o-HfO2 (Pca21), complex of a La-for-Hf substitution and a Ta-for-Hf substitution, spin-1/2 center with charge +1 and roughly C1 symmetry
functional: PBEsol on HSE06 geometries
remark: a lower, rearranged state exists; the electron may be partly the host's own
summed spin population Σρ(Hf): -0.01 electrons
summed spin population Σρ(La): 0.04 electrons
summed spin population Σρ(O): 0.98 electrons
summed spin population Σρ(Ta): 0.00 electrons

rutile (TiO2), Rh-for-Ti substitution, charge +1, spin 1, about Cs symmetry, nucleus: Ti with 6 O at 1.82 to 2.16 Å, 3.66 Å from the atom with the most spin, mean of 2 alike
functional: HSE
remark: hardly checked against measurements for such a metal
⁴⁷Ti principal hyperfine coupling constant (smallest in magnitude): -0.17 MHz
intermediate-magnitude principal value of the ⁴⁷Ti hyperfine tensor: 0.72 MHz
largest-magnitude principal value of the ⁴⁷Ti hyperfine tensor: 0.79 MHz
core spin-polarisation contribution to the ⁴⁷Ti Fermi contact term: -0.17 MHz

β-Si3N4(0001) with 6.0 NH2 and 6.0 NH per nm², reaction N-H* + ZnMe2 → N-ZnMe* + CH4 (first ligand exchange), 1.50 nm² cell
functional: HSE06-D3(BJ)//r2SCAN+rVV10 with a CCSD(T) cluster correction
remark: not checked against measurements
adsorption energy prior to reaction (negative values indicate binding): -0.69 eV
ΔE_rxn (separated reactants → separated products): -0.93 eV
reaction energy ΔE from non-interacting reactants to adsorbed products, desorption not included: -1.10 eV
energy required to desorb the gaseous product: 0.17 eV

Cr at the (11-22)[1-100] symmetric tilt grain boundary in hcp Ru, one solute atom per 0.95 nm²
functional: r²SCAN
remark: only its sign was checked against measurements; the host has moments that may be an artifact
Rice-Wang ΔW_sep per solute, most favorable free-surface site on either side of the fracture (< 0 embrittling): -0.40 eV
W_sep(segregated) − W_sep(clean), solute at the lowest-energy site on either fracture surface: -0.07 J/m²

AlN, complex of a Hf-for-Al substitution and a Ti-for-Al substitution, charge +1, spin 1/2, about Cs symmetry, nucleus: Hf with 5 N at 2.01 to 2.90 Å, part of the defect, 3.15 Å from the atom with the most spin
functional: DD-PBE0 on HSE06 geometries
spin-up minus spin-down electron count in the atom's Voronoi cell: 0.030 electrons

otherwise H-saturated diamond(001)-2×1 slab, reaction SiH3* → SiH2* + H* (decomposition of an adsorbed fragment; the group's H moves to a surface C atom that is bonded to its site) at the two atoms of one dimer (C-SiH3 and bare C), surface cell area 1.01 nm²
functional: ωB97M-V//r2SCAN+rVV10
remark: not checked against measurements
ΔE_rxn: -0.57 eV

the gas-phase oxidative addition Rh(hfac)(CO)2 + HCl → RhH(hfac)Cl(CO)2, hfac: hexafluoroacetylacetonate
functional: transition-state theory with Eckart tunneling on PBE0-D3(BJ)//ωB97X-D3(BJ)
remark: the same calculation in ωB97M-V missed its lab check on rates; may be far slower at low pressure
log10 of the high-pressure-limit rate constant (cm³ molecule⁻¹ s⁻¹) at 100 °C: -25.3
log10 of the high-pressure-limit rate constant (cm³ molecule⁻¹ s⁻¹) at 200 °C: -22.7
log10 of the high-pressure-limit rate constant (cm³ molecule⁻¹ s⁻¹) at 300 °C: -21.0
log10 of the high-pressure-limit rate constant (cm³ molecule⁻¹ s⁻¹) at 400 °C: -19.8

ferroelectric TaLiO3 (R3c), Pb-for-Ta substitution
functional: DD-RSH-CAM
remark: spin-orbit coupling matters here, and is left out; this method missed its lab check
(3+/−) thermodynamic transition level above the valence band edge: 2.02 eV
(3+/−) thermodynamic transition level below the conduction band edge: 4.53 eV
(−/3−) thermodynamic transition level above the valence band edge: 4.68 eV
(−/3−) thermodynamic transition level below the conduction band edge: 1.86 eV

tetragonal (P42/nmc) phase of ZrO2 with cation-site La on 6.25% of cation sites and anion-site Cl on 3.12% of anion sites, unstressed, disorder represented by a single Zr30La2O62Cl2 quasirandom cell
functional: GGA-PBEsol
remark: the same calculation in r2SCAN+rVV10 missed its lab check; the tetragonal cell is distorted, and is tetragonal only on average
ε_r^S (static, mean): 34.1
smallest principal component of the clamped static dielectric tensor: 25.3
intermediate principal static κ at fixed strain: 33.0
ε_max^S (static, largest principal value): 44.0

tetragonal ZrSiO4 (I41/amd), complex of a N-for-O substitution and a N-for-O substitution, charge +1, spin 1/2, about C1 symmetry, nucleus: Si with 3 O at 1.62 Å and 1 N at 1.77 Å, 2.57 Å from the atom with the most spin
functional: PBEsol on HSE06 geometries
remark: a lower, rearranged state exists; the isotropic part lacks core polarization
²⁹Si a_iso: -60.5 MHz
²⁹Si dipolar hyperfine coupling T (A∥ = a_iso + 2T): -6.37 MHz

alpha-quartz GeO2 (P3121), Pt on Ge's site, in the growth that favours it most, with chemical potentials relative to the elements of 0 eV for Pt and -3.08 eV for Ge
functional: r2SCAN with HSE06 band edges
remark: not converged with the cell's size; the defect may not keep this charge in a larger cell; an unsure finite-size correction; not checked against measurements
charge-state +4 formation energy (E_F at the VB maximum): 0.43 eV

a single Mo adatom at a B step (with a triangular microfacet) of fcc Co(111)
functional: transition-state theory on RPBE
remark: the same calculation in r2SCAN+rVV10 missed its lab check on barriers; the adatom is metastable, as it's lower once it enters or rearranges the surface; functionals disagree on its spin
k_terrace per path for hopping (T = 25 °C): 8.1e+06 s⁻¹
k_terrace per path for hopping (T = 100 °C): 1.1e+08 s⁻¹
k_terrace per path for hopping (T = 250 °C): 2.1e+09 s⁻¹
k_terrace per path for hopping (T = 400 °C): 1.1e+10 s⁻¹

the reaction cyclo[CH2CHCHCHCHCH]* → C6H6* + H* on Ir(100)
functional: harmonic transition-state theory on RPBE//rev-vdW-DF2
decadic logarithm of the forward rate coefficient in s⁻¹ at 200 °C: 7.2
decadic logarithm of the forward rate coefficient in s⁻¹ at 300 °C: 8.3
decadic logarithm of the forward rate coefficient in s⁻¹ at 400 °C: 9.0
log10 of the site-normalized backward rate constant in s⁻¹ at unit coverages, 300 °C: 1.8

orthorhombic (Pca2_1) Hf0.5Zr0.5O2(001) ferroelectric capacitor with W(110) electrodes at zero bias, 8 cation planes thick, ordered alloy, bcc W strained to fit the film, single domain, polarization counted from cubic fluorite, with Si in place of all the outermost cations at its top interface, at the top electrode
functional: RPBE on r2SCAN+rVV10 geometries
remark: the same calculation in r2SCAN+rVV10 missed its lab check; an interface reacted; includes any change in the interface's bonding
switching-induced shift of the electron injection barrier (P away from minus toward the electrode): 0.48 eV

amorphous In-Ga-Zn oxide (In:Ga:Zn = 1:1:2), Zn atom (bonded to 4 O; 2.52 Å from the defect) at an O vacancy holding one H (charge -1; as H on metal; the missing O was bonded to 2 Ga and 1 Zn; nearest metals Ga at 1.5 Å, Ga at 1.7 Å, Zn at 2.1 Å, Zn at 3.2 Å and Zn at 3.4 Å)
functional: r²SCAN
remark: not checked against measurements; a learned potential made the glass; metals trap two of the electrons, and in HSE06 such forms are almost never as stable as charge +1; without the cell's charged background, about 0.2 eV higher per unit of positive charge; with the core hole its sign may differ
initial-state Zn 1s core-level binding energy shift relative to the Zn average in the defect-free film: -0.01 eV
initial-state contribution to the Zn 1s binding energy shift, referenced to the same atom with no defect present: -0.03 eV

P4̅m2 InAlP2 with C at 1.4×10²¹ cm⁻³ on 6.25% of P sites, neutral dopants arranged periodically in an ordered alloy, fixed undoped r2SCAN cell, without spin-orbit interaction
functional: LAK on r2SCAN geometries
remark: the same calculation in HSE06 missed its lab check
hole conductivity effective mass: 0.758 m_e
ω_p (unscreened): 1.57 eV